First-principles data

formula; space group; system; functional; remark; result
GeSiCSn; Pmn21, No. 31; -1.5% uniaxial strain along [100]; DFT (PBEsol); doubtful; energy relative to the unstrained cell 2.684 meV/atom
potassium lanthanum tin oxide KLaSn2O6; P4/mmm, No. 123; +0.8% biaxial strain in the (100) plane; MACE-MPA-0 (machine-learned potential); -; "energy relative to the unstrained cell 1.681 meV/atom; mean in-plane stress, positive in tension 2.387 GPa"
MoAsF; R3m, No. 160; +2.25% uniaxial strain along [1-100]; DFT-LDA; -; "energy relative to the unstrained cell 4.589 meV/atom; uniaxial stress, positive in tension 4.216 GPa"
ZB gallium arsenide; -; -4.5% uniaxial strain along [111], other dimensions held; PBE+D3(BJ); -; "energy relative to the unstrained cell 21.21 meV/atom; uniaxial stress, positive in tension -6.704 GPa"
W4S3Se2Te3; Pm; +1.5% biaxial strain in the (001) plane; r2SCAN+rVV10; -; "energy relative to the unstrained cell 6.716 meV/atom; mean in-plane stress, positive in tension 3.092 GPa"
yttrium gallium oxide Y3GaO6; Cmc21, No. 36; -0.5% uniaxial strain along [001]; DFT (PBEsol); -; "energy relative to the unstrained cell 0.293 meV/atom; uniaxial stress, positive in tension -1.294 GPa"
Si3CSn2; P3m1; +1.5% biaxial strain in the (0001) plane; r2SCAN meta-GGA; -; "energy relative to the unstrained cell 5.326 meV/atom; mean in-plane stress, positive in tension 2.692 GPa"
titanium niobium tantalum oxide TiNb2TaO8; Pm, No. 6; +0.8% biaxial strain in the (010) plane; SevenNet-l3i5 (machine-learned potential); -; "energy relative to the unstrained cell 1.371 meV/atom; mean in-plane stress, positive in tension 2.317 GPa"
Cd2HgSeTe2; P3m1, No. 156; +1.5% biaxial strain in the (0001) plane, other dimensions held; r2SCAN meta-GGA; -; "energy relative to the unstrained cell 3.889 meV/atom; mean in-plane stress, positive in tension 1.363 GPa"
LaCo2GeSi; I4mm; -2.25% biaxial strain in the (110) plane; MACE-MPA-0 (machine-learned potential); -; "energy relative to the unstrained cell 12.30 meV/atom; mean in-plane stress, positive in tension -5.351 GPa"
Al5P2As3; I-4m2; -1% uniaxial strain along [100]; DFT (PBEsol); -; "energy relative to the unstrained cell 0.806 meV/atom; uniaxial stress, positive in tension -1.143 GPa"
Na2CaOF2; P4/mmm, No. 123; +1% uniaxial strain along [001]; DFT (PBE); -; "energy relative to the unstrained cell 0.666 meV/atom; uniaxial stress, positive in tension 1.235 GPa"
Au3Ag3Sn2; Pmm2; -1.6% uniaxial strain along [010]; PET-OMAD-S (machine-learned potential); -; "energy relative to the unstrained cell 1.023 meV/atom; uniaxial stress, positive in tension -1.157 GPa"
ordered GaAs0.5Sb0.5; Pmm2, No. 25; +2.4% biaxial strain in the (100) plane; MACE-MPA-0 (machine-learned potential); -; "energy relative to the unstrained cell 9.860 meV/atom; mean in-plane stress, positive in tension 2.399 GPa"
Cd4S3Te; P3m1; -1.2% biaxial strain in the (0001) plane; DFT-LDA; -; "energy relative to the unstrained cell 2.354 meV/atom; mean in-plane stress, positive in tension -1.185 GPa"
ordered PbS0.5Se0.5; -; freestanding sheet, +0.5% biaxial strain in its plane; DFT (PBEsol); -; "energy relative to the unstrained cell 0.413 meV/atom; mean in-plane stress, positive in tension 0.332 N/m"